- wurtzite-stannite Cu2CdGeS4 in Pmn21: r2SCAN meta-GGA square root of the per-axis mean-square displacement (MSD) of Cu at 298 K 0.126 angstrom, square root of the per-axis mean-square displacement (MSD) of Cd at 298 K 0.120 angstrom, square root of the per-axis mean-square displacement (MSD) of Ge at 298 K 0.088 angstrom, square root of the per-axis mean-square displacement (MSD) of S at 298 K 0.098 angstrom
- Cu2GdO4 in C2/c, No. 15: r2SCAN meta-GGA square root of the per-axis mean-square displacement (MSD) of Gd at 298 K 0.064 angstrom, square root of the per-axis mean-square displacement (MSD) of Cu at 298 K 0.066 angstrom, square root of the per-axis mean-square displacement (MSD) of O at 298 K 0.076 angstrom
- SrS in Pm-3m, No. 221: r2SCAN meta-GGA square root of the per-axis mean-square displacement (MSD) of Sr at 298 K 0.140 angstrom, square root of the per-axis mean-square displacement (MSD) of S at 298 K 0.118 angstrom
- Sr7CaPt2O12 in R32: r2SCAN meta-GGA square root of the per-axis mean-square displacement (MSD) of Sr at 298 K 0.077 angstrom, square root of the per-axis mean-square displacement (MSD) of Ca at 298 K 0.075 angstrom, square root of the per-axis mean-square displacement (MSD) of Pt at 298 K 0.056 angstrom, square root of the per-axis mean-square displacement (MSD) of O at 298 K 0.083 angstrom
- CrMoSe2S2 in P-6m2: r²SCAN+rVV10 square root of the per-axis mean-square displacement (MSD) of Cr at 298 K 0.081 angstrom, square root of the per-axis mean-square displacement (MSD) of Mo at 298 K 0.067 angstrom, square root of the per-axis mean-square displacement (MSD) of Se at 298 K 0.086 angstrom, square root of the per-axis mean-square displacement (MSD) of S at 298 K 0.078 angstrom
- epsilon-FeSi-type NiSi: r2SCAN meta-GGA square root of the per-axis mean-square displacement (MSD) of Ni at 298 K 0.080 angstrom, square root of the per-axis mean-square displacement (MSD) of Si at 298 K 0.075 angstrom
- KIO4 in I41/a: r2SCAN meta-GGA square root of the per-axis mean-square displacement (MSD) of K at 298 K 0.139 angstrom, square root of the per-axis mean-square displacement (MSD) of I at 298 K 0.116 angstrom, square root of the per-axis mean-square displacement (MSD) of O at 298 K 0.147 angstrom
- RbSbBrF3 in P-1, No. 2: r2SCAN meta-GGA square root of the per-axis mean-square displacement (MSD) of Rb at 298 K 0.167 angstrom, square root of the per-axis mean-square displacement (MSD) of Sb at 298 K 0.142 angstrom, square root of the per-axis mean-square displacement (MSD) of Br at 298 K 0.189 angstrom, square root of the per-axis mean-square displacement (MSD) of F at 298 K 0.175 angstrom
- LiAl2O6H6Cl layered double hydroxide: r²SCAN+rVV10 square root of the per-axis mean-square displacement (MSD) of Li at 298 K 0.128 angstrom, square root of the per-axis mean-square displacement (MSD) of Al at 298 K 0.087 angstrom, square root of the per-axis mean-square displacement (MSD) of O at 298 K 0.097 angstrom, square root of the per-axis mean-square displacement (MSD) of H at 298 K 0.167 angstrom, square root of the per-axis mean-square displacement (MSD) of Cl at 298 K 0.156 angstrom
- Ti6BaO13 in P-1, No. 2: r2SCAN meta-GGA square root of the per-axis mean-square displacement (MSD) of Ba at 298 K 0.095 angstrom, square root of the per-axis mean-square displacement (MSD) of Ti at 298 K 0.072 angstrom, square root of the per-axis mean-square displacement (MSD) of O at 298 K 0.076 angstrom
- Gd2NCl3 in Pbcn: r2SCAN meta-GGA square root of the per-axis mean-square displacement (MSD) of Gd at 298 K 0.085 angstrom, square root of the per-axis mean-square displacement (MSD) of N at 298 K 0.087 angstrom, square root of the per-axis mean-square displacement (MSD) of Cl at 298 K 0.131 angstrom
- SnAuSm in P6_3mc, No. 186: r2SCAN meta-GGA square root of the per-axis mean-square displacement (MSD) of Sm at 298 K 0.084 angstrom, square root of the per-axis mean-square displacement (MSD) of Au at 298 K 0.101 angstrom, square root of the per-axis mean-square displacement (MSD) of Sn at 298 K 0.082 angstrom
- FeMg7Si4O16 in P-1, No. 2: r²SCAN+U square root of the per-axis mean-square displacement (MSD) of Mg at 298 K 0.072 angstrom, square root of the per-axis mean-square displacement (MSD) of Fe at 298 K 0.072 angstrom, square root of the per-axis mean-square displacement (MSD) of Si at 298 K 0.059 angstrom, square root of the per-axis mean-square displacement (MSD) of O at 298 K 0.072 angstrom
- Sr4N2S in Cmcm, No. 63: r2SCAN meta-GGA square root of the per-axis mean-square displacement (MSD) of Sr at 298 K 0.098 angstrom, square root of the per-axis mean-square displacement (MSD) of N at 298 K 0.110 angstrom, square root of the per-axis mean-square displacement (MSD) of S at 298 K 0.109 angstrom
- Mg3Nb6O11 in P-3m1: r2SCAN meta-GGA square root of the per-axis mean-square displacement (MSD) of Mg at 298 K 0.069 angstrom, square root of the per-axis mean-square displacement (MSD) of Nb at 298 K 0.051 angstrom, square root of the per-axis mean-square displacement (MSD) of O at 298 K 0.069 angstrom
- ordered Ba0.75Ca0.25F2 in I4/mmm, No. 139: r2SCAN meta-GGA square root of the per-axis mean-square displacement (MSD) of Ba at 298 K 0.089 angstrom, square root of the per-axis mean-square displacement (MSD) of Ca at 298 K 0.095 angstrom, square root of the per-axis mean-square displacement (MSD) of F at 298 K 0.114 angstrom
- ZrSr6O8 in Fm-3m, No. 225: r2SCAN meta-GGA square root of the per-axis mean-square displacement (MSD) of Sr at 298 K 0.081 angstrom, square root of the per-axis mean-square displacement (MSD) of Zr at 298 K 0.061 angstrom, square root of the per-axis mean-square displacement (MSD) of O at 298 K 0.082 angstrom
- TiZrBa2O6 in Fm-3m, No. 225: r2SCAN meta-GGA square root of the per-axis mean-square displacement (MSD) of Ba at 298 K 0.075 angstrom, square root of the per-axis mean-square displacement (MSD) of Zr at 298 K 0.058 angstrom, square root of the per-axis mean-square displacement (MSD) of Ti at 298 K 0.066 angstrom, square root of the per-axis mean-square displacement (MSD) of O at 298 K 0.082 angstrom
- RuCoSr3O6 in C2/c, No. 15: r²SCAN+U square root of the per-axis mean-square displacement (MSD) of Sr at 298 K 0.076 angstrom, square root of the per-axis mean-square displacement (MSD) of Co at 298 K 0.085 angstrom, square root of the per-axis mean-square displacement (MSD) of Ru at 298 K 0.059 angstrom, square root of the per-axis mean-square displacement (MSD) of O at 298 K 0.086 angstrom
- Mg3BN3 in P6_3/m, No. 176: r2SCAN meta-GGA square root of the per-axis mean-square displacement (MSD) of Mg at 298 K 0.070 angstrom, square root of the per-axis mean-square displacement (MSD) of B at 298 K 0.062 angstrom, square root of the per-axis mean-square displacement (MSD) of N at 298 K 0.065 angstrom
- Tb4N2Se3 in C2/m, No. 12: r2SCAN meta-GGA square root of the per-axis mean-square displacement (MSD) of Tb at 298 K 0.075 angstrom, square root of the per-axis mean-square displacement (MSD) of N at 298 K 0.081 angstrom, square root of the per-axis mean-square displacement (MSD) of Se at 298 K 0.093 angstrom
- TmSeO3Cl in Pnma, No. 62: r2SCAN meta-GGA square root of the per-axis mean-square displacement (MSD) of Tm at 298 K 0.085 angstrom, square root of the per-axis mean-square displacement (MSD) of Se at 298 K 0.094 angstrom, square root of the per-axis mean-square displacement (MSD) of Cl at 298 K 0.139 angstrom, square root of the per-axis mean-square displacement (MSD) of O at 298 K 0.120 angstrom
- WTi in Fd-3m, No. 227: r2SCAN meta-GGA square root of the per-axis mean-square displacement (MSD) of Ti at 298 K 0.075 angstrom, square root of the per-axis mean-square displacement (MSD) of W at 298 K 0.064 angstrom
- RhSc3O6 in R-3, No. 148: r2SCAN meta-GGA square root of the per-axis mean-square displacement (MSD) of Sc at 298 K 0.064 angstrom, square root of the per-axis mean-square displacement (MSD) of Rh at 298 K 0.053 angstrom, square root of the per-axis mean-square displacement (MSD) of O at 298 K 0.072 angstrom
- V3CrZn2O8 in R-3, No. 148: r²SCAN+U square root of the per-axis mean-square displacement (MSD) of Zn at 298 K 0.072 angstrom, square root of the per-axis mean-square displacement (MSD) of Cr at 298 K 0.059 angstrom, square root of the per-axis mean-square displacement (MSD) of V at 298 K 0.062 angstrom, square root of the per-axis mean-square displacement (MSD) of O at 298 K 0.069 angstrom
- ZrMoP in P-62m: r2SCAN meta-GGA square root of the per-axis mean-square displacement (MSD) of Zr at 298 K 0.058 angstrom, square root of the per-axis mean-square displacement (MSD) of Mo at 298 K 0.052 angstrom, square root of the per-axis mean-square displacement (MSD) of P at 298 K 0.060 angstrom
- Co5SbO8 in C2/c, No. 15: r²SCAN+U square root of the per-axis mean-square displacement (MSD) of Co at 298 K 0.072 angstrom, square root of the per-axis mean-square displacement (MSD) of Sb at 298 K 0.059 angstrom, square root of the per-axis mean-square displacement (MSD) of O at 298 K 0.075 angstrom
- V4YLa3O16 in C222, No. 21: r2SCAN meta-GGA square root of the per-axis mean-square displacement (MSD) of La at 298 K 0.074 angstrom, square root of the per-axis mean-square displacement (MSD) of Y at 298 K 0.077 angstrom, square root of the per-axis mean-square displacement (MSD) of V at 298 K 0.073 angstrom, square root of the per-axis mean-square displacement (MSD) of O at 298 K 0.103 angstrom
- Sr4PBr5 in C2/m, No. 12: r²SCAN+rVV10 square root of the per-axis mean-square displacement (MSD) of Sr at 298 K 0.128 angstrom, square root of the per-axis mean-square displacement (MSD) of P at 298 K 0.107 angstrom, square root of the per-axis mean-square displacement (MSD) of Br at 298 K 0.159 angstrom
- PdCa6O8 in Fm-3m, No. 225: r2SCAN meta-GGA square root of the per-axis mean-square displacement (MSD) of Ca at 298 K 0.073 angstrom, square root of the per-axis mean-square displacement (MSD) of Pd at 298 K 0.056 angstrom, square root of the per-axis mean-square displacement (MSD) of O at 298 K 0.075 angstrom
- Al2MgCaBa2F14 in C2/c, No. 15: r2SCAN meta-GGA square root of the per-axis mean-square displacement (MSD) of Ba at 298 K 0.095 angstrom, square root of the per-axis mean-square displacement (MSD) of Ca at 298 K 0.087 angstrom, square root of the per-axis mean-square displacement (MSD) of Mg at 298 K 0.082 angstrom, square root of the per-axis mean-square displacement (MSD) of Al at 298 K 0.079 angstrom, square root of the per-axis mean-square displacement (MSD) of F at 298 K 0.106 angstrom
- NiGeSe3 in C2/m, No. 12: r²SCAN+rVV10 square root of the per-axis mean-square displacement (MSD) of Ni at 298 K 0.113 angstrom, square root of the per-axis mean-square displacement (MSD) of Ge at 298 K 0.116 angstrom, square root of the per-axis mean-square displacement (MSD) of Se at 298 K 0.121 angstrom